DFT results

compound & space group & case & functional & remark & result \\
\hline
rutile CrO$_2$ & P4$_2$/mnm & (110) plane strained biaxially by -0.8% & PET-OMat-S (machine-learned potential) & - & total energy per atom referenced to zero strain 2.110 meV/atom; average in-plane stress (tensile positive) -4.277 GPa \\
Al4Se3S & P3m1 & -1% biaxial strain in the (0001) plane & PET-OMAD-S+D3(BJ) (machine-learned potential) & - & total energy per atom referenced to zero strain 1.637 meV/atom; average in-plane stress (tensile positive) -1.218 GPa \\
Ti$_2$ZrHfSi$_4$ & Pm & [010] axis strained uniaxially by +3% & GGA-PBEsol & - & total energy per atom referenced to zero strain 8.579 meV/atom; axial stress under uniaxial loading (tensile positive) 5.933 GPa \\
HfTi3Si8 & C222 & -2.4% biaxial strain in the (001) plane & GGA-PBE & doubtful & total energy per atom referenced to zero strain 24.11 meV/atom \\
beta-Si$_3$N$_4$ & - & (10$\bar{1}$0) plane strained biaxially by -2.25%, remaining dimensions unchanged & PET-OMAD-S (machine-learned potential) & - & total energy per atom referenced to zero strain 19.24 meV/atom; average in-plane stress (tensile positive) -13.66 GPa \\
NbTaO$_5$ & Pmm2 & applied [010]–[100] shear of +3.6% & PET-MAD-S 1.6+D3(BJ) (machine-learned potential) & - & total energy per atom referenced to zero strain 1.019 meV/atom; σ$_{shear}$ 0.681 GPa \\
Ni$_3$Pd$_2$PtSi$_3$ & Pm & (001) plane strained biaxially by +1% & MACE-MPA-0 (machine-learned potential) & - & total energy per atom referenced to zero strain 1.278 meV/atom; average in-plane stress (tensile positive) 1.530 GPa \\
TiSi$_2$O$_6$ & C222 & -2.4% strain along the [010] axis, no transverse cell relaxation & PET-OMat-S (machine-learned potential) & - & total energy per atom referenced to zero strain 4.011 meV/atom; axial stress under uniaxial loading (tensile positive) -3.294 GPa \\
chalcopyrite GaCuSe$_2$ & - & (001) plane strained biaxially by -0.8% & GGA-PBEsol & - & total energy per atom referenced to zero strain 0.778 meV/atom; average in-plane stress (tensile positive) -0.692 GPa \\
In7GaTe4Se4 & Pm & +1% uniaxial strain along [100] & MACE-MPA-0+D3(BJ) (machine-learned potential) & - & total energy per atom referenced to zero strain 0.446 meV/atom; axial stress under uniaxial loading (tensile positive) 0.447 GPa \\
PtK$_2$C$_2$ & P$\bar{3}$m1 & (11$\bar{2}$0) plane strained biaxially by +3% & GGA-PBEsol & doubtful & total energy per atom referenced to zero strain 22.13 meV/atom \\
Mo$_3$W & P2/m & [001] axis strained uniaxially by -2.4% & r²SCAN & doubtful & total energy per atom referenced to zero strain 10.64 meV/atom \\
FeCoB2 & P21/m & -0.8% biaxial strain in the (001) plane & PET-OMat-S (machine-learned potential) & - & total energy per atom referenced to zero strain 1.462 meV/atom; average in-plane stress (tensile positive) -3.745 GPa \\
Ge$_{15}$Si & P3m1 & (0001) plane strained biaxially by -2.4% & PET-OMAD-S (machine-learned potential) & - & total energy per atom referenced to zero strain 12.96 meV/atom; average in-plane stress (tensile positive) -3.906 GPa \\
Sc$_4$YN$_5$ & R$\bar{3}$m & (0001) plane strained biaxially by -3% & PET-OMAD-S (machine-learned potential) & - & total energy per atom referenced to zero strain 31.75 meV/atom; average in-plane stress (tensile positive) -14.84 GPa \\
Hg$_4$Cd$_4$S$_7$Se & Pm & (001) plane strained biaxially by +1% & SevenNet-0 (machine-learned potential) & - & total energy per atom referenced to zero strain 1.056 meV/atom; average in-plane stress (tensile positive) 0.627 GPa \\
NiFe & P2/m & +0.75% shear strain between [100] and [010] & MACE-MPA-0 (machine-learned potential) & - & total energy per atom referenced to zero strain 0.172 meV/atom; σ$_{shear}$ 0.644 GPa \\
PdNi & P-6m2 & +1.5% biaxial strain in the (10-10) plane & MEAM (force field) & - & total energy per atom referenced to zero strain 5.091 meV/atom; average in-plane stress (tensile positive) 4.014 GPa \\
GeSi$_5$N$_8$ & Pm & [100] axis strained uniaxially by +1.6% & CHGNet 0.3.0 (machine-learned potential) & - & total energy per atom referenced to zero strain 1.750 meV/atom; axial stress under uniaxial loading (tensile positive) 3.204 GPa \\
Cd$_3$MgS$_4$ & Amm2 & -4.5% strain along the [001] axis, no transverse cell relaxation & PET-OMat-S (machine-learned potential) & - & total energy per atom referenced to zero strain 11.05 meV/atom; axial stress under uniaxial loading (tensile positive) -3.142 GPa \\
PtHfS$_4$ & P2/m & (100) plane strained biaxially by +2% & PET-OMAD-S+D3(BJ) (machine-learned potential) & - & total energy per atom referenced to zero strain 6.174 meV/atom; average in-plane stress (tensile positive) 2.608 GPa \\
infinite-layer CoCaO$_2$ & P4/mmm & [100] axis strained uniaxially by +0.8% & rigid-ion Morse (force field) & - & total energy per atom referenced to zero strain 0.440 meV/atom; axial stress under uniaxial loading (tensile positive) 1.428 GPa \\
AlIn$_2$Cu$_3$O$_6$ & C2/m & [100] axis strained uniaxially by -1% & CHGNet 0.3.0 (machine-learned potential) & - & total energy per atom referenced to zero strain 0.666 meV/atom; axial stress under uniaxial loading (tensile positive) -1.615 GPa \\
VTiSr$_2$O$_6$ & P4/mmm & (100) plane strained biaxially by -0.8% & MACE-MPA-0 (machine-learned potential) & - & total energy per atom referenced to zero strain 1.628 meV/atom; average in-plane stress (tensile positive) -2.703 GPa \\